ordered SnPTe<sub>0.5</sub>Se<sub>0.5</sub> [#44]
functional: r2SCAN
E<sub>f</sub>: 0.17 eV per atom

TiMoPtAl<sub>3</sub> [#38]
functional: r2SCAN+SOC
E<sub>f</sub>: -0.62 eV per atom

Nb<sub>3</sub>Sc<sub>2</sub>Zn [#123]
functional: r2SCAN+SOC
E<sub>f</sub>: 0.08 eV per atom

ordered SnS<sub>0.5</sub>Te<sub>0.25</sub>Se<sub>0.25</sub> [#6]
functional: r2SCAN+rVV10
E<sub>f</sub>: -0.45 eV per atom

LaZnN [#131]
functional: PBEsol
E<sub>f</sub>: -0.59 eV per atom

YPd<sub>3</sub>Ga<sub>4</sub> [#123]
functional: r2SCAN+SOC
E<sub>f</sub>: -0.64 eV per atom

YZrTe [#129]
functional: r2SCAN+SOC
E<sub>f</sub>: -0.97 eV per atom

Ba<sub>2</sub>PdPtH<sub>8</sub> [#12]
functional: vdW-DF-cx
E<sub>f</sub>: -0.56 eV per atom